Computed values

At the PBEsol on rescaled r²SCAN geometries level, the N-N pair (interstitial N) in Cu (Fm-3m) (108-site supercell) (remark: not checked against measurements; only an order of magnitude, with no vibrational entropy) shows a log10 of the equilibrium pairing constant (the pairs' concentration over the product of the lone atoms', all per host atom, in dilute solution at 100 °C) of 2.2 and a log10 of the equilibrium pairing constant (the pairs' concentration over the product of the lone atoms', all per host atom, in dilute solution at 400 °C) of 1.6.
At the PBEsol on rescaled r²SCAN geometries level, a pair of substitutional copper (replacing aluminum) and interstitial nitrogen atoms in Al (Fm-3m) (supercell size: 108 sites) (remark: not checked against measurements; takes r2SCAN's k-mesh correction, which is too large for this functional; may not be converged with the k-mesh; only an order of magnitude, with no vibrational entropy) shows a log10 of the equilibrium pairing constant (the pairs' concentration over the product of the lone atoms', all per host atom, in dilute solution at 100 °C) of 1.8 and a log10 of the equilibrium pairing constant (the pairs' concentration over the product of the lone atoms', all per host atom, in dilute solution at 400 °C) of 1.6.